Calculated properties

1. Rb3K2TeO6 (space group C2/m): r2SCAN meta-GGA DOS at the Fermi level (SOC included) 0.81 per eV per atom
2. Rh5Ba2Sb4 (space group Fmmm): r2SCAN meta-GGA DOS at the Fermi level (SOC included) 0.57 per eV per atom
3. PuAu2Na2Se4 (space group C2/m): r2SCAN meta-GGA DOS at the Fermi level (SOC included) 0.38 per eV per atom
4. Au3Sb2 (space group R-3m): r2SCAN meta-GGA DOS at the Fermi level (SOC included) 0.43 per eV per atom